First-principles data

At the r2SCAN meta-GGA level, Mn occupying Co sites at the coincidence-lattice interface of B20-structured CoSi(001) against Ti-terminated TiN(111) (area per solute 1.15 nm², supercell with 6:15 surface cells, rotation angle 0°, in-plane strains in TiN of 1.5% and -2.4%) (remark: not checked against measurements; an idealized interface, with no sites tried inside the TiN; r2SCAN probably overstates its magnetism; the host has moments that may be an artifact; the interface was relaxed in a higher electronic state; the conductor would break within itself first) shows a solute energy on the TiN fracture surface minus that on a substitutional site in bulk CoSi of 1.15 eV.